HSE06+D3 run on C8H24In2N2 [P2_1/c] finished: calculated smallest direct gap = 5.671 eV
SCAN+rVV10 run on intermetallic Ir4HgGa3 [P4/mmm] finished: calculated band gap = 0.0 eV
GGA-PBEsol run on Ag5HF4 [R-3m] finished: volume = 13 Å³/atom
r2SCAN+rVV10 run on MoPb2S4Se2 [P-3m1] finished: density = 6.197 g/cm³, mean distance to the nearest neighbour = 2.584 Å, lattice constant a = 3.513 Å, lattice constant c = 19.97 Å, mean distance from the Pb site to its 6 nearest neighbours = 3.059 Å
PBEsol+D3(BJ) run on cubic perovskite KCdF3, on the lattice of RbCdF3 finished: mean electron effective mass = 0.45 m_e
PET-OMat-S+D3(BJ) (machine-learned potential) run on CTe2 [Pbcn], at 1 GPa (remark: without LO-TO splitting) finished: highest zone-center phonon frequency = 1031 cm-1
HSE06+D3 run on HfTeHI [R3m], +2.25% shear strain between [1-100] and [0001] finished: calculated band gap = 2.0 eV
HSE run on MgRh4CoGa2 [P4/mmm], +2.4% shear strain between [001] and [110] finished: calculated band gap = 0.0 eV